When CaLa2Ni6Pt3 (R-3m) is calculated with r2SCAN + spin-orbit coupling, the Ca orbital moment for magnetization along the c axis is -0.002 μ_B, the La orbital moment for magnetization along the c axis is -0.006 μ_B, the orbital magnetic moment of calcium with spins along the a axis is 0.000 μ_B, the orbital magnetic moment of lanthanum with spins along the a axis is -0.008 μ_B and the orbital magnetic moment of nickel with spins along the a axis is 0.014 μ_B.
We ran r2SCAN + spin-orbit coupling on CuMnIn2Te4 (I-42m) and found that its Mn orbital moment for magnetization along the c axis is 0.043 μ_B and its orbital magnetic moment of manganese with spins along the a axis is 0.027 μ_B.
We ran r2SCAN + spin-orbit coupling on Sr2Mn2CuAs2O2 (I-4m2) and found that its As orbital moment for magnetization along the c axis is 0.005 μ_B.
We ran r2SCAN + spin-orbit coupling on C6H18Cl4MnN2 (P21/c) and found that its m_orb(Mn) for M ∥ [1 0 −1] is 0.005 μ_B and its orbital moment μ_L of Mn for b-axis magnetisation is 0.005 μ_B.
We ran r2SCAN + spin-orbit coupling on ScMnFeB2 (I-4m2) and found that its Mn orbital moment for magnetization along the c axis is 0.014 μ_B, its Fe orbital moment for magnetization along the c axis is 0.037 μ_B, its orbital magnetic moment of manganese with spins along the a axis is 0.009 μ_B and its orbital magnetic moment of iron with spins along the a axis is 0.031 μ_B.
We ran r2SCAN + spin-orbit coupling on Fr2LiMn3F12 (R-3) and found that its Mn orbital moment for magnetization along the c axis is -0.003 μ_B.
When V12FeGa3 (Pmmm) is calculated with r2SCAN + spin-orbit coupling, the Fe orbital moment for magnetization along the c axis is 0.035 μ_B and the orbital magnetic moment of iron with spins along the a axis is 0.033 μ_B.
We ran r2SCAN + spin-orbit coupling on Mn2Au6In (C2/m) and found that its orbital moment μ_L of Mn for spins parallel to [1 0 −0.37] is -0.005 μ_B, its orbital moment μ_L of In for spins parallel to [1 0 −0.37] is -0.001 μ_B, its orbital moment μ_L of Mn for b-axis magnetisation is -0.007 μ_B and its orbital moment μ_L of In for b-axis magnetisation is -0.002 μ_B.
We ran r2SCAN + spin-orbit coupling on MnGe6Se8 (R-3) and found that its Mn orbital moment for magnetization along the c axis is 0.028 μ_B and its orbital magnetic moment of manganese with spins along the a axis is 0.029 μ_B.
When CaMnFeGe2 (I-4m2) is calculated with r2SCAN + spin-orbit coupling, the Mn orbital moment for magnetization along the c axis is 0.014 μ_B, the Fe orbital moment for magnetization along the c axis is 0.060 μ_B, the orbital magnetic moment of manganese with spins along the a axis is 0.017 μ_B and the orbital magnetic moment of iron with spins along the a axis is 0.065 μ_B.
We ran r2SCAN + spin-orbit coupling on SrMnRhP2 (I-4m2) and found that its m_orb(Mn) for M ∥ [1 0 −4] is -0.001 μ_B, its m_orb(P) for M ∥ [1 0 −4] is -0.002 μ_B, its orbital moment μ_L of Mn for b-axis magnetisation is 0.022 μ_B and its orbital moment μ_L of P for b-axis magnetisation is 0.003 μ_B.
When VNi6Rh2 (C2/m) is calculated with r2SCAN + spin-orbit coupling, the orbital moment μ_L of V for spins parallel to [1 0 0.35] is -0.011 μ_B, the orbital moment μ_L of Rh for spins parallel to [1 0 0.35] is 0.023 μ_B and the orbital moment μ_L of Rh for b-axis magnetisation is 0.023 μ_B.
We ran r2SCAN + spin-orbit coupling on Ni3Pt4Sb (I4/mmm) and found that its Pt orbital moment for magnetization along the c axis is 0.053 μ_B and its orbital magnetic moment of platinum with spins along the a axis is 0.051 μ_B.
When Fe2PdAu (P4/mmm) is calculated with r2SCAN + spin-orbit coupling, the Fe orbital moment for magnetization along the c axis is 0.064 μ_B, the Pd orbital moment for magnetization along the c axis is 0.022 μ_B, the orbital magnetic moment of iron with spins along the a axis is 0.052 μ_B and the orbital magnetic moment of palladium with spins along the a axis is 0.023 μ_B.
When Zr2VAl (P4/mmm) is calculated with r2SCAN + spin-orbit coupling, the Zr orbital moment for magnetization along the c axis is -0.009 μ_B and the orbital magnetic moment of zirconium with spins along the a axis is -0.009 μ_B.
We ran r2SCAN + spin-orbit coupling on ScCoNiSi2 (I-4m2) and found that its Sc orbital moment for magnetization along the c axis is 0.005 μ_B, its Co orbital moment for magnetization along the c axis is 0.035 μ_B, its orbital magnetic moment of scandium with spins along the a axis is 0.005 μ_B and its orbital magnetic moment of cobalt with spins along the a axis is 0.028 μ_B.